DFT results

compound; symmetry; method; result
GaAsO4; C2221; HSE06 hybrid DFT; calculated E_g (direct) 5.41 eV
ZnGeTeO6; P312; HSE06 hybrid DFT; "calculated E_g (direct) 4.24 eV; density ρ 6.16 g/cm³; signed distance to the hull of all other phases (positive above) -1 meV atom⁻¹"
Li2SrSn2Te4; R-3m; HSE06 hybrid DFT; calculated E_g (direct) 1.66 eV
CsYTiNbO6F; P21; HSE06 hybrid DFT; "calculated E_g (direct) 4.86 eV; calculated band gap including spin-orbit coupling 4.86 eV; density ρ 4.90 g/cm³; signed distance to the hull of all other phases (positive above) 47 meV atom⁻¹"